Computed values

Crystal; Case; Method; Remark; Result
NH2- and NH-covered beta-phase Si3N4(0001) (6.0 and 6.0 per nm², respectively); "C atom (in C6H18HfN3; bonded to 3 H and C; one of 2 alike) of the adsorbed product of the step N-Hf(NEtMe)3* + NH3 → N-Hf(NH2)(NEtMe)2* + HNEtMe (earlier: Hf(NEtMe)4 binds at N-H and loses NEtMe as HNEtMe), 0.67 nm⁻² coverage"; r²SCAN ΔSCF on r²SCAN+rVV10 geometries; "not checked against measurements; the product may have lower forms"; "C 1s core-level shift vs. C bound to 3 H and another C in gas-phase TEMAH -1.60 eV; initial-state part of the C 1s shift (relative to C bonded to 3 H and C in gaseous Hf(NEtMe)4) -0.75 eV; final-state (screening) part of the C 1s shift (relative to C bonded to 3 H and C in gaseous Hf(NEtMe)4) -0.85 eV"
pristine (111) facet of Cu; ordered monolayer of the carboxylic acid C13H23F3O2 (R-COOH → RCOO* + ½ H2, R = 12,12,12-trifluorododecyl), 3.64 × 10¹⁴ molecules/cm², 1 per cell; rev-vdW-DF2; not checked against measurements; "grafting energy per molecule from the vapour onto the ungrafted surface (favourable when negative) -1.52 eV; area-normalised energy of reaction between the uncoated substrate and the vapour (negative when exothermic) -5.5 eV/nm²; φ (uncoated substrate) 5.07 eV"
a 2-atom In cluster on hydroxylated α-Al2O3(0001), with 15.3 bridging OH per nm²; lowest form found, unreacted with the surface; PBEsol; the same calculation in r2SCAN+rVV10 missed its lab check; "average adatom–adatom binding energy per atom of the cluster, isolated-adatom reference (positive = attractive) 0.35 eV; detachment energy of one atom to an isolated adatom 0.70 eV; Eb = (E_slab + n E_atom − E_cluster/slab)/n 1.22 eV"
the gas-phase dissociation CrMe⁺ → Cr + CH3⁺; -; ωB97M-V//ωB97X-D3(BJ); not checked against measurements; E_diss at 0 K 4.55 eV